Computed values

gas-phase dissociation InMe2(CH2Ph) → InMe(CH2Ph) + CH3 | PBE0-D3(BJ)//ωB97X-D3(BJ) (remark: not checked against measurements) | dissociation energy at 0 K 2.53 eV
gas-phase dissociation AsHMe → AsMe + H | r2SCAN-D4//ωB97X-D3(BJ) (remark: not checked against measurements) | dissociation energy at 0 K 2.88 eV
the gas-phase dissociation TiCl2(OH) → TiCl(OH) + Cl | PBE0-D3(BJ)//ωB97X-D3(BJ) (remark: not checked against measurements) | dissociation energy at 0 K 4.67 eV
unimolecular decomposition of IrS2(g) to IrS(g) and S(g) | B2GP-PLYP-D3(BJ)//ωB97X-D3(BJ) (remark: not checked against measurements) | dissociation energy at 0 K 4.16 eV
gas-phase dissociation SiMe3(CH2Ph) → SiMe3 + CH2Ph | ωB97M-V//ωB97X-D3(BJ) (remark: not checked against measurements) | dissociation energy at 0 K 3.54 eV
gas-phase dissociation MoO2Cl2(NMe3) → MoO2Cl(NMe3) + Cl | r2SCAN-D4//ωB97X-D3(BJ) (remark: not checked against measurements) | dissociation energy at 0 K 3.55 eV
reaction As(NH2)2(g) → As(NH2)(g) + NH2(g) | CCSD(T)//ωB97X-D3(BJ) (remark: not checked against measurements; a ground state's spin is unsure) | dissociation energy at 0 K 2.80 eV
gas-phase dissociation Mg(NH2)(OtBu) → Mg(NH2) + OtBu | r2SCAN-D4//ωB97X-D3(BJ) (remark: not checked against measurements) | dissociation energy at 0 K 3.93 eV
gas-phase dissociation nPr → C3H6 + H, parent molecule: propyl radical | CCSD(T)//ωB97X-D3(BJ) (remark: not checked against measurements) | dissociation energy at 0 K 1.37 eV
unimolecular decomposition of MoH4(g) to MoH3(g) and H(g) | r2SCAN-D4//ωB97X-D3(BJ) (remark: not checked against measurements) | dissociation energy at 0 K 2.49 eV
the gas-phase dissociation ZrF3 → ZrF2 + F | CCSD(T)//ωB97X-D3(BJ) (remark: not checked against measurements; a ground state's spin is unsure) | dissociation energy at 0 K 6.97 eV
unimolecular decomposition of TaF3(g) to TaF2(g) and F(g) | B2GP-PLYP-D3(BJ)//ωB97X-D3(BJ) (remark: not checked against measurements; a ground state's spin is unsure) | dissociation energy at 0 K 6.61 eV
gas-phase dissociation GaCl2(OiPr) → GaCl(OiPr) + Cl | ωB97M-V//ωB97X-D3(BJ) (remark: not checked against measurements) | dissociation energy at 0 K 4.21 eV
unimolecular decomposition of ReO2F3(g) to ReOF3(g) and O(g) | ωB97M-V//ωB97X-D3(BJ) (remark: not checked against measurements) | dissociation energy at 0 K 5.40 eV
gas-phase dissociation GeHMeCl2 → GeHMeCl + Cl | ωB97M-V//ωB97X-D3(BJ) (remark: not checked against measurements) | dissociation energy at 0 K 4.18 eV
the gas-phase dissociation Si(SiH3)Cl2 → SiCl2 + SiH3 | PBE0-D3(BJ)//ωB97X-D3(BJ) (remark: not checked against measurements) | dissociation energy at 0 K 1.70 eV
unimolecular decomposition of GeH2I(g) to GeH2(g) and I(g) | PBE0-D3(BJ)//ωB97X-D3(BJ) (remark: not checked against measurements) | dissociation energy at 0 K 2.01 eV
unimolecular decomposition of AgCl(CO)(g) to Ag(CO)(g) and Cl(g) | CCSD(T)//ωB97X-D3(BJ) (remark: not checked against measurements) | dissociation energy at 0 K 4.23 eV
reaction Co(CO)2(NO)(N2)(g) → Co(CO)2(N2)(g) + NO(g) | r2SCAN-D4//ωB97X-D3(BJ) (remark: not checked against measurements) | dissociation energy at 0 K 2.39 eV
gas-phase dissociation Me2NNH2 → (CH3)2NNH + H, parent molecule: 1,1-dimethylhydrazine | ωB97M-V//ωB97X-D3(BJ) (remark: not checked against measurements) | dissociation energy at 0 K 3.36 eV
gas-phase dissociation SeH(tBu) → Se(tBu) + H | PBE0-D3(BJ)//ωB97X-D3(BJ) (remark: not checked against measurements) | dissociation energy at 0 K 3.15 eV
unimolecular decomposition of SnF3I(g) to SnF2I(g) and F(g) | r2SCAN-D4//ωB97X-D3(BJ) (remark: not checked against measurements) | dissociation energy at 0 K 4.45 eV
unimolecular decomposition of HfH4(g) to HfH3(g) and H(g) | PBE0-D3(BJ)//ωB97X-D3(BJ) (remark: not checked against measurements) | dissociation energy at 0 K 3.23 eV
Te(NH2)(g) dissociating to Te(g) and NH2(g) | CCSD(T)//ωB97X-D3(BJ) (remark: not checked against measurements) | dissociation energy at 0 K 2.17 eV
unimolecular decomposition of GeH(NH2)2(g) to Ge(NH2)2(g) and H(g) | ωB97M-V//ωB97X-D3(BJ) (remark: not checked against measurements) | dissociation energy at 0 K 1.11 eV
the gas-phase dissociation CH3CF3 → CF3CH2 + H, parent molecule: 1,1,1-trifluoroethane | PBE0-D3(BJ)//ωB97X-D3(BJ) (remark: not checked against measurements) | dissociation energy at 0 K 4.35 eV
Br–H bond in gas-phase HBr | r2SCAN-D4//ωB97X-D3(BJ) (remark: not checked against measurements) | dissociation energy at 0 K 3.69 eV
unimolecular decomposition of PFCl(g) to PF(g) and Cl(g) | r2SCAN-D4//ωB97X-D3(BJ) (remark: not checked against measurements) | dissociation energy at 0 K 3.58 eV
the gas-phase dissociation Ga(SMe)3 → Ga(SMe)2 + SMe | r2SCAN-D4//ωB97X-D3(BJ) (remark: not checked against measurements) | dissociation energy at 0 K 3.23 eV
unimolecular decomposition of NiFCl(g) to NiCl(g) and F(g) | CCSD(T)//ωB97X-D3(BJ) (remark: not checked against measurements) | dissociation energy at 0 K 4.88 eV
unimolecular decomposition of AlCl2(NCO)(g) to AlCl(NCO)(g) and Cl(g) | r2SCAN-D4//ωB97X-D3(BJ) (remark: not checked against measurements) | dissociation energy at 0 K 4.93 eV
gas-phase dissociation SnMeCl3 → SnCl3 + CH3 | r2SCAN-D4//ωB97X-D3(BJ) (remark: not checked against measurements) | dissociation energy at 0 K 2.60 eV